Formula	Symmetry	Case	Functional	Result
Zr3Ti3MnSb2	#189	double counting: fixed, bands: pbesol, kelvin: 600	PBEsol+DMFT at 600 K with a fixed double counting, paramagnetic	DMFT spectral gap in the paramagnetic state 0.0 eV; DMFT quasiparticle mass enhancement m*/m_b 1.33; DMFT electronic specific heat coefficient per formula unit 24.2 mJ/(mol K²); long-time local moment from DMFT 0.88 μB; DMFT instantaneous local magnetic moment 2.24 μB
V5Te4	#12	double counting: fixed, bands: r2scan, kelvin: 600	r2SCAN+DMFT at 600 K with a fixed double counting, paramagnetic	DMFT spectral gap in the paramagnetic state 0.0 eV; largest long-lived local moment along one axis in paramagnetic DMFT 1.34 μB; largest instantaneous local magnetic moment along one axis from DMFT 2.24 μB